First-principles data

V3S4 (space group P63/m) by DFT-r2SCAN → imaginary part of the dielectric constant due to interband transitions at 3 eV 7.5, imaginary part of the dielectric constant due to interband transitions at 5 eV 7.2
Au2 Si2 Y1 (space group #139) by DFT-r2SCAN → imaginary part of the dielectric constant due to interband transitions at 0.5 eV 5.7, imaginary part of the dielectric constant due to interband transitions at 0.75 eV 28, imaginary part of the dielectric constant due to interband transitions at 1 eV 29, imaginary part of the dielectric constant due to interband transitions at 1.25 eV 27, imaginary part of the dielectric constant due to interband transitions at 1.5 eV 21, imaginary part of the dielectric constant due to interband transitions at 2 eV 17
Mg2Ag8In (space group Imm2) by DFT-r2SCAN → imaginary part of the dielectric constant due to interband transitions at 3 eV 5.7, imaginary part of the dielectric constant due to interband transitions at 5 eV 3.2
Hf2 Sc1 Zn2 (space group #63) by DFT-r2SCAN → imaginary part of the dielectric constant due to interband transitions at 0.5 eV 48, imaginary part of the dielectric constant due to interband transitions at 0.75 eV 36, imaginary part of the dielectric constant due to interband transitions at 1 eV 34, imaginary part of the dielectric constant due to interband transitions at 1.25 eV 32, imaginary part of the dielectric constant due to interband transitions at 1.5 eV 27, imaginary part of the dielectric constant due to interband transitions at 2 eV 23
Ag1 Fe1 Zn2 (space group #123) by DFT-r2SCAN → imaginary part of the dielectric constant due to interband transitions at 3 eV 9.6, imaginary part of the dielectric constant due to interband transitions at 5 eV 6.3
Al2 O1 Ti6 (space group #164) by DFT-r2SCAN → imaginary part of the dielectric constant due to interband transitions at 3 eV 15, imaginary part of the dielectric constant due to interband transitions at 5 eV 6.8
Al2 Pd2 Pt3 (space group #12) by DFT-r2SCAN → imaginary part of the dielectric constant due to interband transitions at 3 eV 11, imaginary part of the dielectric constant due to interband transitions at 5 eV 5.8
Ag3 Ba2 In6 (space group #189) by DFT-r2SCAN → imaginary part of the dielectric constant due to interband transitions at 0.5 eV 65, imaginary part of the dielectric constant due to interband transitions at 0.75 eV 72, imaginary part of the dielectric constant due to interband transitions at 1 eV 50, imaginary part of the dielectric constant due to interband transitions at 1.25 eV 33, imaginary part of the dielectric constant due to interband transitions at 1.5 eV 23, imaginary part of the dielectric constant due to interband transitions at 2 eV 17
Ca1 Pt1 Sr1 (space group #62) by DFT-r2SCAN → imaginary part of the dielectric constant due to interband transitions at 0.5 eV 32, imaginary part of the dielectric constant due to interband transitions at 0.75 eV 35, imaginary part of the dielectric constant due to interband transitions at 1 eV 30, imaginary part of the dielectric constant due to interband transitions at 1.25 eV 32, imaginary part of the dielectric constant due to interband transitions at 1.5 eV 27, imaginary part of the dielectric constant due to interband transitions at 2 eV 11
Ir1 Mn1 V1 Zn1 (space group #216) by DFT-r2SCAN → imaginary part of the dielectric constant due to interband transitions at 0.5 eV 52, imaginary part of the dielectric constant due to interband transitions at 0.75 eV 47, imaginary part of the dielectric constant due to interband transitions at 1 eV 24, imaginary part of the dielectric constant due to interband transitions at 1.25 eV 14, imaginary part of the dielectric constant due to interband transitions at 1.5 eV 15, imaginary part of the dielectric constant due to interband transitions at 2 eV 16
As3 Ba2 P1 Pd4 (space group #115) by DFT-r2SCAN → imaginary part of the dielectric constant due to interband transitions at 0.5 eV 47, imaginary part of the dielectric constant due to interband transitions at 0.75 eV 30, imaginary part of the dielectric constant due to interband transitions at 1 eV 33, imaginary part of the dielectric constant due to interband transitions at 1.25 eV 23, imaginary part of the dielectric constant due to interband transitions at 1.5 eV 13, imaginary part of the dielectric constant due to interband transitions at 2 eV 7.0
Mg1 Ti2 Zr3 (space group #123) by DFT-r2SCAN → imaginary part of the dielectric constant due to interband transitions at 0.5 eV 63, imaginary part of the dielectric constant due to interband transitions at 0.75 eV 52, imaginary part of the dielectric constant due to interband transitions at 1 eV 42, imaginary part of the dielectric constant due to interband transitions at 1.25 eV 39, imaginary part of the dielectric constant due to interband transitions at 1.5 eV 34, imaginary part of the dielectric constant due to interband transitions at 2 eV 24
Ca5 Zn1 (space group #123) by DFT-r2SCAN → imaginary part of the dielectric constant due to interband transitions at 0.5 eV 53, imaginary part of the dielectric constant due to interband transitions at 0.75 eV 26, imaginary part of the dielectric constant due to interband transitions at 1 eV 14, imaginary part of the dielectric constant due to interband transitions at 1.25 eV 13, imaginary part of the dielectric constant due to interband transitions at 1.5 eV 10, imaginary part of the dielectric constant due to interband transitions at 2 eV 4.1
Nb5 Rh1 Ta6 (space group #71) by DFT-r2SCAN → imaginary part of the dielectric constant due to interband transitions at 0.5 eV 103, imaginary part of the dielectric constant due to interband transitions at 0.75 eV 47, imaginary part of the dielectric constant due to interband transitions at 1 eV 34, imaginary part of the dielectric constant due to interband transitions at 1.25 eV 33, imaginary part of the dielectric constant due to interband transitions at 1.5 eV 28, imaginary part of the dielectric constant due to interband transitions at 2 eV 20
Mo1 Ta2 V1 (space group #123) by DFT-r2SCAN → imaginary part of the dielectric constant due to interband transitions at 0.5 eV 80, imaginary part of the dielectric constant due to interband transitions at 0.75 eV 63, imaginary part of the dielectric constant due to interband transitions at 1 eV 71, imaginary part of the dielectric constant due to interband transitions at 1.25 eV 39, imaginary part of the dielectric constant due to interband transitions at 1.5 eV 24, imaginary part of the dielectric constant due to interband transitions at 2 eV 18
Ca3 Pd2 Zn4 (space group #12) by DFT-r2SCAN → imaginary part of the dielectric constant due to interband transitions at 0.5 eV 84, imaginary part of the dielectric constant due to interband transitions at 0.75 eV 40, imaginary part of the dielectric constant due to interband transitions at 1 eV 25, imaginary part of the dielectric constant due to interband transitions at 1.25 eV 22, imaginary part of the dielectric constant due to interband transitions at 1.5 eV 19, imaginary part of the dielectric constant due to interband transitions at 2 eV 11